[r²SCAN] rock salt AlN with Be on 25% of the cation sites and Hf on 25% of the cation sites, stress-free, one quasi-random Al24Be12Hf12N48 cell (remark: the same calculation in r2SCAN+rVV10 missed its lab check): relative energy with respect to the wurtzite phase = 224.9 meV per formula unit
[GGA-PBEsol] Si-doped layered hexagonal ZnO with charge-compensating cation vacancies (Si on 4.17%, vacancies on 4.17% of cation sites), layers held flat, zero stress, one Zn44Si2O48 special quasirandom structure (SQS) (remark: not checked against measurements): relative energy with respect to the wurtzite phase = 105.8 meV per formula unit
[r2SCAN+rVV10] (Li, B)-codoped ZnO in the rocksalt structure (8.33% and 8.33% of cation sites, respectively), zero stress, one Zn40Li4B4O48 special quasirandom structure (SQS) (remark: this method missed its lab check): relative energy with respect to the wurtzite phase = 137.4 meV per formula unit
[r2SCAN+rVV10] rock salt GaN with Mg on 12.5% of the cation sites and Sn on 12.5% of the cation sites, stress-free, one quasi-random Ga36Mg6Sn6N48 cell (remark: this method missed its lab check): relative energy with respect to the wurtzite phase = 623.0 meV per formula unit
[HSE06 on r2SCAN+rVV10 geometries] rock salt ZnO with In on 8.33% of the cation sites and compensating vacancies on 4.17% of the cation sites, stress-free, one quasi-random Zn42In4O48 cell (remark: the same calculation in r2SCAN+rVV10 missed its lab check): relative energy with respect to the wurtzite phase = 183.5 meV per formula unit
[DFT-LDA] sphalerite-type AlN with Sr and Hf occupying 4.17% and 4.17% of the cation sublattice, respectively, zero stress, one Al44Sr2Hf2N48 special quasirandom structure (SQS) (remark: not checked against measurements): relative energy with respect to the wurtzite phase = 70.0 meV per formula unit
[r²SCAN] sphalerite-type AlN with Mg and Zr occupying 12.5% and 12.5% of the cation sublattice, respectively, zero stress, one Al36Mg6Zr6N48 special quasirandom structure (SQS) (remark: not checked against measurements): relative energy with respect to the wurtzite phase = 38.3 meV per formula unit
[GGA-PBEsol] Li-B co-doped h-BN-like ZnO (4.17% Li, 4.17% B of cation sites), constrained to be planar, zero stress, one Zn44Li2B2O48 special quasirandom structure (SQS) (remark: not checked against measurements): relative energy with respect to the wurtzite phase = 132.0 meV per formula unit
[r2SCAN+rVV10] rock salt AlN with Zn on 12.5% of the cation sites and Ge on 12.5% of the cation sites, stress-free, one quasi-random Al36Zn6Ge6N48 cell (remark: this method missed its lab check): relative energy with respect to the wurtzite phase = 438.0 meV per formula unit
[r2SCAN+rVV10] zincblende Al0.75Sc0.25N containing substitutional Hf (2.08 at.%, cation basis) and C (2.08 at.%, anion basis), zero stress, one Al35Sc12HfCN47 special quasirandom structure (SQS) (remark: not checked against measurements): relative energy with respect to the wurtzite phase = 106.2 meV per formula unit
[HSE06 on r2SCAN+rVV10 geometries] sphalerite-type AlN with Sr and Zr occupying 8.33% and 8.33% of the cation sublattice, respectively, zero stress, one Al40Sr4Zr4N48 special quasirandom structure (SQS) (remark: not checked against measurements): relative energy with respect to the wurtzite phase = 56.0 meV per formula unit
[r2SCAN+rVV10] cubic rocksalt (B1) Zn0.67Mg0.33O doped with hafnium on 4.17% of the cation sites, charge-balanced by vacancies on 4.17% of the cation sites, zero stress, one Zn28Mg16Hf2O48 special quasirandom structure (SQS) (remark: this method missed its lab check): relative energy with respect to the wurtzite phase = -38.7 meV per formula unit
[HSE06 on r2SCAN+rVV10 geometries] sphalerite-type AlN with Mg and Ge occupying 25% and 25% of the cation sublattice, respectively, zero stress, one Al24Mg12Ge12N48 special quasirandom structure (SQS) (remark: not checked against measurements): relative energy with respect to the wurtzite phase = 44.9 meV per formula unit
[DFT-LDA] zinc-blende-type BeO alloyed with Zn at a cation fraction of 8.33%, zero stress, one Be44Zn4O48 special quasirandom structure (SQS) (remark: not checked against measurements): relative energy with respect to the wurtzite phase = 7.6 meV per formula unit
[HSE06 on r2SCAN+rVV10 geometries] sphalerite-type ZnO with Na and Y occupying 16.7% and 16.7% of the cation sublattice, respectively, zero stress, one Zn32Na8Y8O48 special quasirandom structure (SQS) (remark: not checked against measurements): relative energy with respect to the wurtzite phase = 31.2 meV per formula unit
[GGA-PBEsol] (Mg, W)-codoped GaN in the rocksalt structure (25% and 8.33% of cation sites, respectively), zero stress, one Ga32Mg12W4N48 special quasirandom structure (SQS) (remark: the same calculation in r2SCAN+rVV10 missed its lab check): relative energy with respect to the wurtzite phase = 365.6 meV per formula unit